1. Ni growth on Ni(111) by thermal ALD with Ni(iPr-dad)2, O2 and CH3OH pulses, in that order, doses: 10 Pa for 2 s then 100 Pa for 10 s then 100 Pa for 10 s, with 5 s purges, iPr-dad: 1,4-diisopropyl-1,4-diazabutadiene: a mean-field microkinetic model on optB88-vdW//rev-vdW-DF2 (worse than guessing on published processes) (remark: this model missed its lab check; the model has no sink for the precursor's carbon, so any that stays limits growth; no sign that the precursor is stable; saturation is unsure, as dense layers rebuild the surface) upper temperature limit of the ALD window (scanned from 50 to 400 °C) 400 °C
2. thermal-mode ALD Ru on Ru(10-11) (precursor: Ru(1,3-CHD)(CO)3, co-reactant: O3), doses: 10 Pa for 2 s then 100 Pa for 10 s, with 5 s purges, chd: 1,3-cyclohexadiene: a mean-field microkinetic model on r²SCAN+rVV10//rev-vdW-DF2 (worse than guessing on published processes) (remark: this model missed its lab check; the precursor already loosens a ligand as it lands; the model has no sink for the precursor's carbon, so any that stays limits growth; no sign that the precursor is stable; saturation is unsure, as dense layers rebuild the surface) upper temperature limit of the ALD window (scanned from 50 to 400 °C) 100 °C
3. thermal ALD of Ir on Ir(211) from Ir(hfac)(CO)2, then O3, doses: 10 Pa for 2 s then 100 Pa for 10 s, with 5 s purges, hfac: hexafluoroacetylacetonate: a mean-field microkinetic model on r²SCAN+rVV10//rev-vdW-DF2 (worse than guessing on published processes) (remark: this model missed its lab check; every site acts as a step edge in the model; the precursor already loosens a ligand as it lands; the model has no sink for the precursor's carbon, so any that stays limits growth; no sign that the precursor is stable; crowding rests on a rough rule; saturation is unsure, as dense layers rebuild the surface) upper temperature limit of the ALD window (scanned from 50 to 400 °C) 400 °C